First-principles data

With PBEsol+DMFT, we obtain for TiCu$_{2}$Al (P6$_{3}$/mmc) a largest lasting magnetic moment of any d shell in the paramagnetic regime of 0.173 Bohr magnetons and a largest instantaneous d-shell moment m$_{inst}$ of 1.671 Bohr magnetons.
With HLE16, we obtain for the Hf$_{2}$N$_{2}$Se (100) surface (Immm) (5.3 Å thick) an electron work function of 4.91 eV.